Simulation summary

| Compound | Symmetry | System | Method | Remark | Result | experimental value |
|---|---|---|---|---|---|---|
| NiCo3Si8 | Cmmm | Co_Si (q = 0) center (next to 4 Co), relative to the pure elements, supercell of 24 atoms | MACE-MPA-0 (machine-learned potential) | - | formation energy 1.0 eV | - |
| Al5P4As(100) surface | I-4 | d_slab = 17.6 Å | revTPSS | doubtful: it includes the strain energy of another functional's geometry | surface energy 1.5 J/m2 | - |
| SnSe2(110) surface | I-42d | d_slab = 13.4 Å | DFT (r2SCAN) | - | electron affinity 4.8 eV | SnSe2 (P-3m1): electron affinity = 5.18 eV (n-type) |
| TlBiTe2(10-10) surface | R-3m | d_slab = 7.9 Å | WC | doubtful: the gap is so narrow that the bands may be crossed or inverted | calculated smallest direct gap 0.150 eV | - |
| rocksalt NbC(001) surface | - | d_slab = 9.0 Å | DFT (PBE) | - | surface energy 1.4 J/m2 | NbC (Fm-3m): mean surface energy = 2.35 J/m² |
| CdZn2Te3 | P63mc | In substituting for Zn (site 1 of 2), 1 in 12 | DFT (r2SCAN) | - | lattice constant a 4.452 Å; lattice constant c 21.96 Å; mean distance from the doped site to its 4 nearest neighbours 2.927 Å; change in volume per atom 2.238 % | - |
| Ga3PAs2(10-10) surface | P63mc | d_slab = 6.8 Å | PET-MAD-S 1.6+D3(BJ) (machine-learned potential) | - | surface energy 0.8 J/m2 | - |
| TiRuGe(001) surface | P4/nmm | d_slab = 12.1 Å | DFT (PBEsol) | - | mean distance to the nearest neighbour 2.580 Å; distance between the film's outermost nuclei 9.434 Å; shortest distance between two atoms 2.559 Å | - |
| WMoTe4 | Pmmn | - | hybrid DFT (HSE06) | - | calculated smallest direct gap 1.274 eV | - |
| 2H-CuAlO2 | - | Hg_Al center, sublattice concentration 1/8 | WC | doubtful: the moment doesn't fit the electron count, so bands are partly filled on this k-mesh | net spin moment of the cell 0.787 μB; largest spin moment on one atom 0.112 μB | - |
| KNa3H4 | Pm-3m | - | DFT (PBEsol) | - | shear modulus (Hill average) 16.41 GPa; Young's modulus (Hill average) 39.04 GPa; energy of mixing from NaH and KH in the Fm-3m structure 45.76 meV/atom; Poisson's ratio (Hill average) 0.189; longitudinal speed of sound in a polycrystal 5.454 km/s; transverse speed of sound in a polycrystal 3.376 km/s | - |
| SnGe | P-3m1 | Ge_i (q = 0) center, periodic cell with 36 atoms | DFT (r2SCAN) | - | density of states within about 0.4 eV of the Fermi level 0.430 states/eV per atom | - |
| rhombohedral GeTe(11-20) surface | - | d_slab = 10.4 Å | DFT (PBEsol) | - | ionization potential 4.7 eV | - |
| hexagonal InN(11-20) surface | - | d_slab = 3.6 Å | PET-OMAD-S+D3(BJ) (machine-learned potential) | - | surface energy 1.5 J/m2 | - |
| TaWO4 | P-6m2 | Nb_Ta center, sublattice concentration 1/4 | optB88-vdW | doubtful: it includes the strain energy of another functional's geometry | substitution energy 0.1 eV | - |
| theta-Al2O3(100) surface | - | d_slab = 17.4 Å | HSE06@PBE | - | calculated band gap 6.0 eV | bulk Al2O3 (θ, C2/m): band gap = 7.4 eV |
| TaNb3O10 | Pm | - | DFT (PBE) | - | formation energy -2.7 eV/atom | - |
| Lu4ScGaAl2O12 | R3 | - | rev-vdW-DF2 | - | electron effective mass 0.45 m_e | - |
| YAl2N3(100) surface | P21/m | d_slab = 11.1 Å | DFT (PBEsol) | - | surface energy 2.9 J/m2 | - |
| Cd3SSeTe | Imm2 | - | DFT (PBE) | - | lattice constant a 4.417 Å; lattice constant b 4.418 Å; lattice constant c 18.59 Å; density 5.271 g/cm³; mean distance to the nearest neighbour 2.665 Å; shortest distance between two atoms 2.599 Å | - |
| HfMoN2(11-20) surface | P-6m2 | d_slab = 8.9 Å | DFT (PBEsol) | - | density of states within about 0.2 eV of the Fermi level 0.613 states/eV per atom | - |
| Mo3Sb7 | Im-3m | Sn_Sb center (7-fold site), dopant: Sn, 3.57% | r²SCAN+rVV10 | - | density of states within about 0.4 eV of the Fermi level 0.790 states/eV per atom | - |
| zincblende InAs | F-43m | V_As (q = 0) center, periodic cell with 32 atoms | HSE06+D4 | doubtful | net spin moment of the cell 1 μB | - |
| ZrTiSi2(100) surface | Pmn21 | d_slab = 5.6 Å | SevenNet-0 (machine-learned potential) | - | surface energy 1.8 J/m2 | - |
| Hf4Zr2Se11S | - | sheet | DFT (PBE) | - | ionization potential 5.5 eV | - |
| CdZnS2(11-20) surface | R3m | d_slab = 6.0 Å | HSE06@PBE | - | electron affinity 3.7 eV | - |
| ZrBr3 | P63/mcm | - | DFT (r2SCAN) | doubtful | density of states within about 0.4 eV of the Fermi level 0.230 states/eV per atom | - |
| Ba3Sr3Pb2O2 | P-4m2 | - | DFT (PBE) | - | bulk modulus 37 GPa | - |
| K4PtNi | R-3m | - | DFT (PBEsol) | - | largest spin moment on one atom 0.110 μB | - |
| YCI | C2/m | - | DFT (LDA) | doubtful: it includes the strain energy of another functional's geometry | formation energy -1.1 eV/atom | - |
| MgZnF4(100) surface | Cmmm | d_slab = 13.4 Å | DFT (PBE) | - | electron affinity 4.7 eV | - |
| Co3NiCu2(100) surface | C2/m | d_slab = 4.1 Å | DFT (LDA) | - | density of states within about 0.2 eV of the Fermi level 1.301 states/eV per atom; spin polarisation near the Fermi level -73.13 %; largest spin moment on one atom 1.615 μB | - |